| formula | symmetry | case | method | remark | result | expt. |
|---|---|---|---|---|---|---|
| CuGaO2 (copper gallium oxide) | #99 | - | PBE+D3(BJ) | - | lowest zone-center optical phonon frequency (negative if imaginary) 82.85 cm⁻¹ | - |
| cubic barium titanate | - | - | DFT (PBEsol) | - | B_0 180 GPa | bulk modulus 200 GPa (cubic perovskite) |
| Ga2AlBN4 | Cm | - | DFT (PBE) | doubtful | directional harmonic mean hole mass ⟨1/m_h*⟩⁻¹ 0.658 m_e | - |
| HfPtTe4 | #10 | - | optB88-vdW | - | DOS near E_F (about ±0.2 eV) 0.362 states/eV per atom | - |
| Rb2MnCu3F10 | #2 | - | PBE+U | - | magnetization M 0.25 μB per atom | - |
| NaLiCu2Se2 | P4mm | - | DFT (PBEsol) | - | E_form -0.62 eV atom⁻¹ | - |
| CdZnSn4O10 | Amm2 | - | DFT (PBEsol) | - | average volume per atom 13.7 A^3/atom | - |
| ScHfCu2 | #123 | - | DFT (r2SCAN) | without LO-TO splitting | maximum zone-center phonon frequency (no LO-TO splitting) 220 cm⁻¹ | - |
| Ag4InBi | P-6m2 | at 8 GPa | WC | - | DOS near E_F (about ±0.2 eV) 0.308 states/eV per atom | - |
| YCd4AsO4 | #123 | - | SevenNet-l3i5 (machine-learned potential) | - | average volume per atom 17.3 A^3/atom | - |
| Ga3As2Sb | #119 | - | HSEsol | - | calculated band gap E_g 0.85 eV | - |
| GeBi2Te4 | - | free-standing 2D crystal | WC | doubtful | ionization potential (IP) 5.20 eV | - |